First-principles data

Formula, System, Functional, Remark, N-H bond length (charge state 0) [Å], Harmonic N-H stretch wavenumber (charge state 0) [cm-1], Anharmonic N-H stretch wavenumber (charge state 0) [cm-1], Harmonic N-D stretch wavenumber (charge state 0) [cm-1], Anharmonic N-D stretch wavenumber (charge state 0) [cm-1]
"Si dangling bond back-bonded to three Si atoms, plus added NH2, near the Al2O3/Si(001) interface", "0.9 Å into the Si from interface 1, the upper (001) face of Si against Al2O3", r2SCAN, one site in one model; the passivant also bonds to other atoms; its depth differs with its charge; this method missed its lab check, 1.024, 3321, 3117, 2426, 2318
"Si dangling bond (backed by one Ge, one O and one Si) with added NH2 near the interface of HfO2/SiO2 on Si0.5Ge0.5(001) strained to Si", "0.6 Å into the Si0.5Ge0.5 from interface 1, the upper (001) face of Si0.5Ge0.5 against SiO2", r2SCAN, one site in one model; this method missed its lab check, 1.009, 3572, 3424, 2610, 2531
C on N's site with added H near the interface of Si3N4 on the polar faces of GaN, "1.4 Å into the GaN from interface 1, the Ga face, (0001), of GaN against Si3N4", r2SCAN, one site in one model; its depth differs with its charge; this method missed its lab check, 1.024, 3379, 3218, 2469, 2383